DFT results

| Compound | Case | Functional | Remark | s-like net spin within the atom's PAW radius [electrons] | l = 1 projected spin population in the atom's PAW augmentation sphere [electrons] | d-projected spin population within the atomic PAW sphere [electrons] |
|---|---|---|---|---|---|---|
| amorphous InGaZnO4 of low density (5.53 g/cm³) | In atom (neighbours O at 2.10, 2.11, 2.11, 2.19 and 2.21 Å; nearest metal Ga at 3.12 Å; 5.01 Å from the defect) at an O vacancy (charge +1; the missing O was bonded to 3 In and 1 Ga; nearest metals In at 1.7 Å, Ga at 2.0 Å, In at 2.5 Å, In at 2.5 Å and Zn at 3.3 Å) | HSE06 on r2SCAN geometries | a learned potential made the glass; this form is never the stable one in HSE06 | 0.005 | 0.002 | 0.001 |